A Se_As center in nowackiite (Cu6Zn3As4S12) (Wyckoff 9b, (x, y, z) = (0.16, 0.12, 1.0)) was studied in r²SCAN with HSE06 band edges (remark: further charges may be stable), where its FWHM at 300 K of the luminescence from electron capture by a centre of charge 0 equals 0.28 eV. Within r²SCAN with HSE06 band edges, a Se_i center in AgCuGa2Se4 (I-4) is found to have a FWHM at 300 K of the luminescence from electron capture by a centre of charge +1 of 0.24 eV. Within r²SCAN+rVV10 with HSE06 band edges, a Ta_i center in h-boron nitride is found to have a spectral width of the emission at T = 300 K (h⁺ capture, initial q = 0) of 0.54 eV. Within r²SCAN with HSE06 band edges, a Li_Ca center in heidornite (Na2Ca3B5O8(SO4)2(OH)2Cl) (on the 4e position, fractional coordinates 0, 0.39, 0.25) (remark: further charges may be stable) is found to have a FWHM at 300 K of the luminescence from electron capture by a centre of charge 0 of 0.98 eV. A Sc_Ag center in AgScS2 (P-3m1) was studied in r²SCAN with HSE06 band edges (remark: further charges may be stable), where its spectral width of the emission at T = 300 K (h⁺ capture, initial q = +1) equals 0.29 eV. Within r²SCAN with HSE06 band edges, Sm on Mg's site in Mg3WO6 (R-3) (remark: further charges may be stable) is found to have a spectral width of the emission at T = 300 K (h⁺ capture, initial q = 0) of 0.69 eV. Within DD-RSH-CAM, a Hf_Mg center in rock-salt magnesia is found to have a spectral width of the emission at T = 300 K (h⁺ capture, initial q = +1) of 0.83 eV. A Sn_Bi center in Bi6MgO8(SO4)2 (C2) (4c (0.15, 0.51, 0.65)) was studied in r²SCAN with HSE06 band edges, where its FWHM at 300 K of the luminescence from electron capture by a centre of charge 0 equals 0.67 eV. Within r²SCAN+rVV10 with HSE06 band edges, a Fe_As center in InAsSe3 (Cmc21) is found to have a FWHM at 300 K of the luminescence from electron capture by a centre of charge 0 of 0.25 eV. Within r²SCAN+rVV10 with HSE06 band edges, In vacancy in LiInSe2 (Pna21) (remark: further charges may be stable) is found to have a FWHM at 300 K of the luminescence from electron capture by a centre of charge +2 of 0.45 eV. Within r²SCAN+rVV10 with HSE06 band edges, an As_Li center in KLi2AsSe4 (I-42m) (remark: further charges may be stable) is found to have a spectral width of the emission at T = 300 K (h⁺ capture, initial q = 0) of 0.36 eV. Within r²SCAN with HSE06 band edges, a Si_V center in scheelite-type yttrium orthovanadate (I41/a) (remark: further charges may be stable) is found to have a FWHM at 300 K of the luminescence from electron capture by a centre of charge 0 of 0.66 eV. An As_Nb center in ferroelectric LN (R3c) was studied in r²SCAN with HSE06 band edges, where its spectral width of the emission at T = 300 K (h⁺ capture, initial q = -2) equals 0.66 eV. Mg on Al's site in CuAlBr4 (P-42c) was studied in r²SCAN+rVV10 with HSE06 band edges (remark: further charges may be stable), where its FWHM at 300 K of the luminescence from electron capture by a centre of charge 0 equals 0.28 eV. An As_Al center in Al2SbAs (P-4m2) was studied in HSE, where its spectral width of the emission at T = 300 K (h⁺ capture, initial q = 0) equals 0.22 eV. N on O's site in Ca2SiB2O7 (P-421m) (site 8f at 0.08 0.18 0.81) was studied in r²SCAN with HSE06 band edges, where its FWHM at 300 K of the luminescence from electron capture by a centre of charge 0 equals 0.86 eV. A Cr_Cu center in Cu2BeSiS4 (I-42m) was studied in r²SCAN with HSE06 band edges (remark: further charges may be stable), where its FWHM at 300 K of the luminescence from electron capture by a centre of charge +1 equals 0.27 eV. A S_N center in Sr3Co(CN)3 (P63/m) was studied in r²SCAN with HSE06 band edges (remark: further charges may be stable), where its spectral width of the emission at T = 300 K (h⁺ capture, initial q = -2) equals 0.49 eV. Within r²SCAN with HSE06 band edges, an Al_Si center in lanthanum oxyorthosilicate (La2SiO5) (C2/c) is found to have a FWHM at 300 K of the luminescence from electron capture by a centre of charge 0 of 0.70 eV. Within r²SCAN with HSE06 band edges, a Sm_Sr center in BaSr2F6 (I4/mmm) is found to have a spectral width of the emission at T = 300 K (h⁺ capture, initial q = 0) of 0.70 eV. N vacancy in Hf2ON2 (P1) (site 1a at 0.98 0.2 0.92) was studied in r²SCAN with HSE06 band edges (remark: further charges may be stable), where its spectral width of the emission at T = 300 K (h⁺ capture, initial q = +1) equals 0.49 eV. A V_K center in K4Er3ScO8 (R-3m) (crystallographic site 3a located at 0, 0, 0) was studied in r²SCAN with HSE06 band edges (remark: further charges may be stable), where its FWHM at 300 K of the luminescence from electron capture by a centre of charge 0 equals 0.64 eV. Within r²SCAN with HSE06 band edges, a Ni_Hg center in HgBeS2 (I-42d) (remark: further charges may be stable) is found to have a spectral width of the emission at T = 300 K (h⁺ capture, initial q = -1) of 0.34 eV. A Hf_Li center in lithium hafnate (Li2HfO3) (C2/c) (on the 4e position, fractional coordinates 0, 0.24, 0.25) was studied in r²SCAN with HSE06 band edges (remark: further charges may be stable), where its spectral width of the emission at T = 300 K (h⁺ capture, initial q = +1) equals 0.61 eV. A N_O center in Nb2MoO8 (P1) (crystallographic site 1a located at 0.24, 0.58, 0.63) was studied in r²SCAN with HSE06 band edges (remark: further charges may be stable), where its FWHM at 300 K of the luminescence from electron capture by a centre of charge 0 equals 0.70 eV. Within r²SCAN with HSE06 band edges, a V_N center in SrWON2 (P1) (crystallographic site 1a located at 0.26, 0.71, 0.74) (remark: further charges may be stable) is found to have a spectral width of the emission at T = 300 K (h⁺ capture, initial q = +2) of 0.32 eV. Within r²SCAN with HSE06 band edges, an In_i center in CrVO4-type indium(III) phosphate (Cmcm) (remark: further charges may be stable) is found to have a spectral width of the emission at T = 300 K (h⁺ capture, initial q = +1) of 0.72 eV. Within r²SCAN+rVV10 with HSE06 band edges, Br vacancy in Na3SmBr6 (R-3) is found to have a spectral width of the emission at T = 300 K (h⁺ capture, initial q = 0) of 0.62 eV. Within r²SCAN with HSE06 band edges, a N_O center in ZnGaON (Pca21) is found to have a FWHM at 300 K of the luminescence from electron capture by a centre of charge 0 of 0.36 eV. A F_S center in GeAsS (Pnna) was studied in r²SCAN+rVV10 with HSE06 band edges (remark: further charges may be stable), where its spectral width of the emission at T = 300 K (h⁺ capture, initial q = -1) equals 0.44 eV. Zr on Pr's site in PrHo3S6 (P21/m) was studied in r²SCAN with HSE06 band edges (remark: further charges may be stable), where its spectral width of the emission at T = 300 K (h⁺ capture, initial q = 0) equals 0.31 eV. Within HSE, an As_O center in HZO (HfZrO4) (P21) (crystallographic site 2a located at 0.43, 0.14, 0.37) (remark: further charges may be stable) is found to have a spectral width of the emission at T = 300 K (h⁺ capture, initial q = -1) of 0.58 eV.